DFT results

reaction intermediate for cleavage of the Cd–S bond in Cd(OH)(H2O)2-SH (CdS cluster model) by HF in aqueous solution, 3 further explicit waters, etchant at 1 mol/L, a path on which the metal first binds the new group; at this point: with the bond whole and a new group other than water on the metal | B3LYP-D4/C-PCM | r(Cd–S_leaving) 2.436 Å | length of the new Cd-F bond 2.218 Å | angle between the newly formed bond and the leaving-group bond 124 degrees